Simulation summary

SevenNet-l3i5 (machine-learned potential) predicts that GeSi7Ta2W2 (Pm) (2/2 SL) has a volume per atom of 14 Å3/atom. r2SCAN meta-GGA predicts that cubic Br3CsPb (Pm-3m) has a computed Eg of 2.0 eV. MACE-MPA-0 (machine-learned potential) predicts that Br3Cl3La2 (P-6) (1/1 SL) has a formation energy from the elements of -2.4 eV per atom. PBE+D3(BJ) gives a two-dimensional structure of Ga2SSe (180°-twisted bilayer, Se-on-Ga stacking) an interlayer binding energy Eb of the two sheets of 0.284 J m-2. SevenNet-l3i5 (machine-learned potential) predicts that AlMoN2 (P3m1) has a compression modulus of 220 GPa. DFT (PBEsol) gives Al3AsPSb (P3m1) a density ρ of 3.550 g/cm^3, an average nearest-neighbor distance of 2.450 angstrom, a unit cell dimension a of 4.076 angstrom, a lattice parameter c of 10.03 angstrom and an average distance between Al and its 4 nearest neighbours of 2.503 angstrom. revPBE predicts that N2NbZr (P4/mmm) has a computed Eg of 0.0 eV. PBE+D3(BJ)-ATM gives O4TiW (Cmmm) (1/1 SL) an electronic DOS in a window of about ±0.4 eV centered on the Fermi energy of 0.553 states/eV per atom.